{"formula": "thermal ALD of Mo on Mo(110) from MoCp2Cl2, then CH3CH2I, then H2", "case": "doses: 10 Pa for 2 s then 100 Pa for 10 s then 100 Pa for 10 s, with 5 s purges", "xc": "a mean-field microkinetic model on optB88-vdW//rev-vdW-DF2 (worse than guessing on published processes)", "remark": "this model missed its lab check; the precursor already loosens a ligand as it lands; the model has no sink for the precursor's carbon, so any that stays limits growth; no growth of Mo, with solid C favoured; that may be false, as this functional puts deposition too far uphill", "net Mo growth per cycle (100 °C) [atoms/nm²]": 0.00, "net Mo growth per cycle (200 °C) [atoms/nm²]": 0.00, "net Mo growth per cycle (300 °C) [atoms/nm²]": 0.00, "net Mo growth per cycle (400 °C) [atoms/nm²]": 0.00}
{"formula": "thermal atomic layer deposition of MoSi2 from MoI4 followed by Si3H8 on the Mo/Si-terminated (110) surface of tetragonal MoSi2", "case": "doses: 10 Pa for 2 s then 100 Pa for 10 s, with 5 s purges", "xc": "a mean-field microkinetic model on RPBE//rev-vdW-DF2 (worse than guessing on published processes)", "remark": "this model missed its lab check; growth from the precursor alone may be false; some by-products' volatility is assumed; unlimited, CVD-like growth from an endless supply of gas; the amount may depend on the film's assumed reach", "net Mo growth per cycle (400 °C) [atoms/nm²]": 32, "net Si growth per cycle (400 °C) [atoms/nm²]": 65}
{"formula": "thermal atomic layer deposition of Mo5Si3 from Mo(CO)6 followed by SiH2Cl2 on the Si-terminated Mo5Si3(110) surface", "case": "doses: 10 Pa for 2 s then 100 Pa for 10 s, with 5 s purges", "xc": "a mean-field microkinetic model on rev-vdW-DF2 (worse than guessing on published processes)", "remark": "this model missed its lab check; growth from the precursor alone may be false; the model has no sink for the precursor's carbon, so any that stays limits growth; some by-products' volatility is assumed; no growth of Mo5Si3, with solid SiC favoured; that may be false, as this functional puts deposition too far uphill", "net Mo growth per cycle (200 °C) [atoms/nm²]": 0.00, "net Si growth per cycle (200 °C) [atoms/nm²]": 0.00}